Computed values

amorphous InGaZnO_x (In/Ga/Zn molar ratio 3/2/1), O atom (bonded to 3 In; 3.74 Å from the defect) at interstitial H (charge +1; as a hydroxyl; nearest metals Zn at 2.3 Å, Ga at 2.4 Å, In at 2.6 Å, Ga at 3.0 Å and In at 3.0 Å)
functional: DFT (r2SCAN)
remark: not checked against measurements; a learned potential made the glass; without the cell's charged background, about 0.2 eV higher per unit of positive charge; with the core hole its sign may differ
initial-state contribution to the O 1s binding energy shift from the average over O atoms in the defect-free film: -0.66 eV
O 1s binding energy shift in the initial-state approximation, relative to the same atom without the defect: -0.05 eV

non-crystalline In-Zn oxide of metal composition In:Zn = 1:2, O atom (bonded to 1 In and 3 Zn; 2.73 Å from the defect) at an O vacancy holding one H (charge -1; as H on metal; the missing O was bonded to 2 In and 2 Zn; nearest metals Zn at 1.9 Å, In at 2.1 Å, In at 2.3 Å, Zn at 2.7 Å and Zn at 3.2 Å)
functional: HSE06 on r2SCAN geometries
remark: such values missed their lab check; a learned potential made the glass; it may ionize in a larger cell; metals trap two of the electrons, and in HSE06 such forms are almost never as stable as charge +1
¹⁷O C_Q: 1.64 MHz

RuO2 (P42/mnm), C migration by the interstitial mechanism, in the fastest direction, along [001], under 1 bar each of CH4 and H2, as if the solution stayed dilute and no compound formed
functional: r2SCAN+rVV10 + harmonic transition-state theory on rescaled r2SCAN geometries and vibrations
remark: not checked against measurements; run without spin, though r2SCAN would give the crystal moments; one hop wasn't confirmed by a DFT saddle, so a barrier may be higher
log₁₀ of the permeability Φ (atoms m⁻¹ s⁻¹) at 100 °C: -34.5
log₁₀ of the permeability Φ (atoms m⁻¹ s⁻¹) at 400 °C: -7.1
log₁₀ of the permeability Φ (atoms m⁻¹ s⁻¹) at 800 °C: 5.8

rutile germanium dioxide (P4<sub>2</sub>/mnm), Ni atom occupying a Ge lattice site, charge -1, spin 1/2, about D2h symmetry, nucleus: O with 2 Ge at 1.85 to 1.88 Å and 1 Ni at 1.88 Å, 1.88 Å from the atom with the most spin, mean of 4 alike
functional: hybrid DFT (HSE06)
integrated p spin density inside the atomic PAW sphere: -0.013 electrons